Crystal	Symmetry	Method	Remark	Formation energy [eV per atom]
Ti2AlN	R-3m	PET-OMat-S (machine-learned potential)	-	-1.15
rhombohedral Ba-Fe-Ag compound Ba₂FeAg	R3m	MACE-MPA-0 (machine-learned potential)	-	0.23
tetragonal BeCdSn₂Sb₄ (beryllium cadmium tin antimonide)	I4̄	HSE06 hybrid DFT	-	-0.06
Zn6S5Te	Cm	DFT-LDA	doubtful: it includes the strain energy of another functional's geometry	-0.76
rhombohedral Sr-Pt-Co compound Sr₂PtCo₃	R3̄m	HSE06 hybrid DFT	-	-0.17
orthorhombic LaPdGa₂Si (lanthanum palladium gallium silicide)	Imm2	r2SCAN+SOC	-	-0.78
tetragonal Hf-V-In compound Hf₂VIn	P4/mmm	rSCAN	-	-0.11
monoclinic Mg-Pd-Au-Al compound Mg₂PdAuAl	C2/c	optB86b-vdW	doubtful: it includes the strain energy of another functional's geometry	-0.57